When SSiU (1 0 0) (space group P4/nmm) (7.4-Å-thick slab) is calculated with SevenNet-0 (machine-learned potential), the surface energy is 1.10 J/m².
When lanthanum oxide (space group R-3c) is calculated with r2SCAN meta-GGA, the energy of formation is -3.63 eV per atom. As measured, La2O3 (P-3m1) has a formation enthalpy of -430.5 kcal/mol (298 K).